## WTi2SnS8 (C2/m), neutral Sn-on-Ti antisite, 36-atom cell
MS0 results
density of states within about 0.4 eV of the Fermi level: 0.310 states/eV per atom

## MgSn2 (P-62m), Mg-site Au, 1 in 12
DFT-PBEsol results
density of states within about 0.4 eV of the Fermi level: 0.480 states/eV per atom

## FeIr3 (Pm-3m), Fe-site Mn, 1 in 8
DFT-PBEsol results
remark: doubtful: the cells may be in different spin or electronic states, so their differences needn't come from the stated change
density of states within about 0.4 eV of the Fermi level: 1.148 states/eV per atom
spin polarisation near the Fermi level: 8.86 %
net spin moment of the cell: 8.008 μB
largest spin moment on one atom: 2.493 μB

## Ni2Pt3Y (P6/mmm)
OFR2 results
density of states within about 0.4 eV of the Fermi level: 0.860 states/eV per atom

## ordered Hf0.75Ti0.25Zr2N (C2/m)
DFT-PBEsol results
density of states within about 0.4 eV of the Fermi level: 0.622 states/eV per atom
energy of mixing from HfZr2N and TiZr2N in the Immm structure: 7.517 meV/atom

## CoIrIn4 (I422)
DFT (LDA) results
density of states within about 0.4 eV of the Fermi level: 0.757 states/eV per atom

## Ir7Pt (Fm-3m)
DFT (LDA) results
density of states within about 0.4 eV of the Fermi level: 1.064 states/eV per atom

## Ga5ScZn (P4/mmm), neutral Ga-on-Zn antisite defect, 28-atom cell
DFT-PBEsol results
density of states within about 0.4 eV of the Fermi level: 0.366 states/eV per atom